Computed values

Compound & Symmetry & Functional & Result & expt. \\
\hline
SnSbTe3 & R3m & DFT (r2SCAN) & ρ_calc 6.20 g/cm³; energy relative to the most stable decomposition products 12 meV per atom; E_coh per atom 2.68 eV per atom; N(E_F) 0.53 per eV per atom & - \\
Hg3TeSe2 & Cc & r2SCAN+rVV10 & ρ_calc 7.97 g/cm³; energy relative to the most stable decomposition products 21 meV per atom; E_coh per atom 1.89 eV per atom; N(E_F) 0.01 per eV per atom & - \\
HfTi2TaNbC5 & Cm & DFT (r2SCAN) & ρ_calc 9.15 g/cm³; energy relative to the most stable decomposition products 21 meV per atom; E_coh per atom 7.72 eV per atom; N(E_F) 0.26 per eV per atom & - \\
Co2MoAl & Fm-3m & DFT (r2SCAN) & ρ_calc 7.95 g/cm³; energy relative to the most stable decomposition products 42 meV per atom; E_coh per atom 4.90 eV per atom; N(E_F) 0.63 per eV per atom & - \\
As2Se2S & #62 & r2SCAN+D4 & ρ_calc 4.59 g/cm³; energy relative to the most stable decomposition products 42 meV per atom & - \\
Fe6AlSb3 & #176 & DFT (r2SCAN) & ρ_calc 7.07 g/cm³; energy relative to the most stable decomposition products 139 meV per atom; E_coh per atom 3.87 eV per atom; N(E_F) 0.53 per eV per atom & - \\
PrCo2Ga & Pmma & DFT (r2SCAN) & ρ_calc 7.56 g/cm³; energy relative to the most stable decomposition products 61 meV per atom; N(E_F) 0.59 per eV per atom & - \\
BaCe4O6 & Cmcm & DFT (r2SCAN) & ρ_calc 7.07 g/cm³; energy relative to the most stable decomposition products 62 meV per atom; E_coh per atom 6.44 eV per atom; N(E_F) 0.34 per eV per atom & - \\
HgF2·H2O & #14 & DFT (r2SCAN) & ρ_calc 6.48 g/cm³; energy relative to the most stable decomposition products 32 meV per atom; E_coh per atom 2.93 eV per atom & - \\
Sr16Ti16O47S & #42 & DFT (r2SCAN) & ρ_calc 5.04 g/cm³; energy relative to the most stable decomposition products 26 meV per atom; E_coh per atom 6.40 eV per atom & - \\
NaTi2TaN4 & #194 & DFT (r2SCAN) & ρ_calc 7.02 g/cm³; energy relative to the most stable decomposition products 40 meV per atom; E_coh per atom 6.18 eV per atom; N(E_F) 0.02 per eV per atom & - \\
Mg2As2O7 & P21/c & DFT (r2SCAN) & ρ_calc 3.99 g/cm³; energy relative to the most stable decomposition products 7 meV per atom; E_coh per atom 4.68 eV per atom & Mg2As2O7 (thortveitite type, C2/m): density = 3.982 g/cm³ (directly measured density) \\
CsTi4Ru10Al4Sb2 & I4/mmm & DFT (r2SCAN) & ρ_calc 7.68 g/cm³; energy relative to the most stable decomposition products 73 meV per atom; E_coh per atom 5.49 eV per atom; N(E_F) 0.52 per eV per atom & - \\
Pd2Pt2Cu5Au11 & #12 & DFT (r2SCAN) & ρ_calc 16.42 g/cm³; energy relative to the most stable decomposition products 37 meV per atom; E_coh per atom 3.87 eV per atom; N(E_F) 0.36 per eV per atom & - \\
Ru2VIn & #225 & r2SCAN+rVV10 & ρ_calc 10.41 g/cm³; energy relative to the most stable decomposition products 50 meV per atom; E_coh per atom 5.48 eV per atom; N(E_F) 0.15 per eV per atom & - \\
Ca3V2O8 (calcium orthovanadate) & #166 & r2SCAN+rVV10 & ρ_calc 3.55 g/cm³; energy relative to the most stable decomposition products -9 meV per atom; E_coh per atom 6.15 eV per atom & Ca3V2O8 (II, trigonal, R3c): density = 3.172 g/cm³ \\